Simulation summary

1. Pb2MnTe4 in R-3m: DFT-LDA average DOS within approximately ±0.2 eV of the Fermi level 0.509 states/eV per atom, degree of spin polarisation around E_F 48.27 %, largest local spin magnetic moment μ_spin 3.653 Bohr magnetons
2. PdPtSi2 in P21/m, (010)-plane biaxial strain: +1.2%: SCAN average DOS within approximately ±0.2 eV of the Fermi level 0.246 states/eV per atom
3. Au2Pd6V in C2/m: SOGGA average DOS within approximately ±0.2 eV of the Fermi level 0.995 states/eV per atom, degree of spin polarisation around E_F 27.62 %, largest local spin magnetic moment μ_spin 0.662 Bohr magnetons
4. LaCa3Se4 in Cmmm: vdW-DF2 average DOS within approximately ±0.2 eV of the Fermi level 0.308 states/eV per atom
5. BaCu6As2 in P4/mmm: AM05 average DOS within approximately ±0.2 eV of the Fermi level 0.321 states/eV per atom
6. Mn5TiGe2 in P-4m2, at 12 GPa: LAK (remark: doubtful) average DOS within approximately ±0.2 eV of the Fermi level 0.869 states/eV per atom, degree of spin polarisation around E_F -12.83 %, largest local spin magnetic moment μ_spin 2.535 Bohr magnetons
7. HfTa3 in Fm-3m: BEEF-vdW average DOS within approximately ±0.2 eV of the Fermi level 1.577 states/eV per atom, average electron speed at the Fermi level 4.546 10⁵ m/s
8. Y4AgAl3 in Pmm2: r²SCAN average DOS within approximately ±0.2 eV of the Fermi level 0.869 states/eV per atom
9. InZnCo2Ir2Hf2 in P-4m2: BLYP average DOS within approximately ±0.2 eV of the Fermi level 0.375 states/eV per atom, degree of spin polarisation around E_F 67.88 %, largest local spin magnetic moment μ_spin 0.673 Bohr magnetons
10. CoIr3 in I4/mmm, +2% uniaxial deformation along [001]: r²SCAN average DOS within approximately ±0.2 eV of the Fermi level 0.887 states/eV per atom, average electron speed at the Fermi level 4.440 10⁵ m/s, degree of spin polarisation around E_F -22.99 %, largest local spin magnetic moment μ_spin 1.997 Bohr magnetons
11. AlAu8 in C2/m: GGA-PBEsol (remark: doubtful) average DOS within approximately ±0.2 eV of the Fermi level 0.329 states/eV per atom
12. GeSiC in Ima2, at 9 GPa: GGA-PBEsol average DOS within approximately ±0.2 eV of the Fermi level 0.342 states/eV per atom